With transition-state theory on r2SCAN+rVV10, we obtain for the reaction F* + H2 → H* + HF on TiN(111) surface with 1 ML of F at the lattice positions of the next N layer (10 Pa gas pressure, 0.93 nm² cell) (remark: this method missed its lab check on barriers) a Arrhenius activation energy of the reaction from the adsorbed state (250 °C) of 1.76 eV, a log10 of the prefactor of the reaction from the adsorbed state in s⁻¹ (250 °C) of 8.8, a log10 of the rate constant of the reaction from the adsorbed state in s⁻¹ (250 °C) of -8.2, a log10 of the reverse rate constant in s⁻¹ (250 °C) of 12.7 and a log10 of the reaction probability per collision (250 °C) of -20.0.
Calculations on the reaction acetone → acetone* (bound by its C and its O) on OH-terminated amorphous Al₂O₃ (7.2 OH nm⁻²) (10 Pa gas pressure, 1.11 nm² cell) with transition-state theory on rev-vdW-DF2//r2SCAN+rVV10 (remark: this method missed its lab check on sticking probabilities; a lower path may exist; includes a surface proton's move; one patch of a glass that a learned potential made; the slab has a lower form) yield a Arrhenius activation energy of the reaction from the adsorbed state (250 °C) of 1.10 eV, a log10 of the rate constant of the reaction from the adsorbed state in s⁻¹ (250 °C) of 1.4 and a log10 of the forward rate per site in s⁻¹, ignoring the reverse reaction (250 °C) of -3.3.